First-principles data

[rev-vdW-DF2] an antiparallel bilayer of PtS2 sliding from AbC AcB to AbC BaC stacking, at +2% biaxial strain, sites lettered from the bottom, anions in capitals (remark: not checked against measurements; sensitive to the choice of valence shells): energy per unit length of a shear soliton (FK model) = 0.968 eV/nm, tensile domain-wall energy per unit length in the FK model = 1.554 eV/nm, domain wall width w_tensile (FK model) = 4.79 nm
[LDA] a bilayer of α-In2Se3 (fourfold side up) on α-In2Se3 (fourfold side down) sliding from AbBcA BaCcB to AbBcA CbAaC stacking, at -4% biaxial strain, sites lettered from the bottom, anions in capitals (remark: not checked against measurements; a layer's own planes slip at some shifts, so it may keep its form only by symmetry): energy per unit length of a shear soliton (FK model) = 0.660 eV/nm, tensile domain-wall energy per unit length in the FK model = 1.285 eV/nm, domain wall width w_tensile (FK model) = 6.84 nm
[LDA] R-type MoS2 homobilayer switching from AbA BcB to AbA CaC stacking by interlayer sliding, out-of-plane pressure of 8 GPa, stacking labeled bottom to top, anions in uppercase (remark: not checked against measurements): energy per unit length of a shear soliton (FK model) = 2.029 eV/nm, tensile domain-wall energy per unit length in the FK model = 3.266 eV/nm, domain wall width w_tensile (FK model) = 3.01 nm
[LDA] R-type MoSe2 homobilayer switching from AbA BcB to AbA CaC stacking by interlayer sliding, anion sites in capitals, lowest plane first, at a biaxial strain of +4% (remark: not checked against measurements): energy per unit length of a shear soliton (FK model) = 0.982 eV/nm, tensile domain-wall energy per unit length in the FK model = 1.581 eV/nm, domain wall width w_tensile (FK model) = 4.65 nm
[rev-vdW-DF2] R-type WSe2 homobilayer switching from AbA BcB to AbA CaC stacking by interlayer sliding, anion sites in capitals, lowest plane first, at a biaxial strain of -4% (remark: not checked against measurements; sensitive to the choice of valence shells): energy per unit length of a shear soliton (FK model) = 1.019 eV/nm, tensile domain-wall energy per unit length in the FK model = 1.587 eV/nm, domain wall width w_tensile (FK model) = 7.58 nm
[rev-vdW-DF2] antiparallel HfSe2 bilayer undergoing an interlayer translation from the AbC AcB to the AbC BaC registry, out-of-plane pressure of 1 GPa, stacking labeled bottom to top, anions in uppercase (remark: not checked against measurements; sensitive to the choice of valence shells): energy per unit length of a shear soliton (FK model) = 0.779 eV/nm, tensile domain-wall energy per unit length in the FK model = 1.218 eV/nm, domain wall width w_tensile (FK model) = 5.74 nm
[LDA] R-type WS2 homobilayer switching from AbA BcB to AbA CaC stacking by interlayer sliding, out-of-plane pressure of 8 GPa, stacking labeled bottom to top, anions in uppercase (remark: not checked against measurements): energy per unit length of a shear soliton (FK model) = 2.109 eV/nm, tensile domain-wall energy per unit length in the FK model = 3.341 eV/nm, domain wall width w_tensile (FK model) = 3.20 nm